Calculations on Al(N(CH3)2)F2 adsorbed on Al-terminated Al3Ti(110) with rev-vdW-DF2 yield a ΔE_ZPE,ads of 0.02 eV, a Bader charge on the adsorbate (net) of -1.06 e, an adsorption-induced work function shift Δφ for a surface area of 1.4 nm² per adsorbate of 0.00 eV and a highest-frequency harmonic mode of the adsorbate of 3000 cm^-1.
With harmonic transition-state theory on RPBE//rev-vdW-DF2, we obtain for the reaction Ti(N(CH3)2)2(C2H5)Cl* + H* → Ti(N(CH3)2)2Cl* + C2H6* on Al-terminated γ-TiAl(110) a log10 of the forward reaction rate per site in s⁻¹ at unit coverages and 200 °C of 4.3, a log10 of the forward reaction rate per site in s⁻¹ at unit coverages and 300 °C of 6.0, a log10 of the forward reaction rate per site in s⁻¹ at unit coverages and 400 °C of 7.2 and a lg(k_rev/s⁻¹) at 300 °C, site-normalised, unit coverages of -6.3.